With LDA (VWN), we obtain for Al₂Cu₃Ni₃ in R3̄m a calculated band gap of 0.00 eV.
Calculations on Al₄As₃P in Amm2 (-1.6% biaxial strain parallel to (001)) with GGA-PBEsol yield a calculated minimum direct band gap of 1.311 eV.
With GGA-PBE, we obtain for Ag₄LaMn₂Tm in Cmcm a ΔEf of 0.04 eV per atom.
Calculations on HfZr3O8 in R-3m with DFT-LDA (remark: doubtful: it includes the strain energy of another functional's geometry) yield a ΔEf of -3.93 eV per atom.